{"compound": "TlSeO2F", "space_group": "P21/m", "method": "HSE06 hybrid DFT", "computed E_g (monolayer) [eV]": 4.22}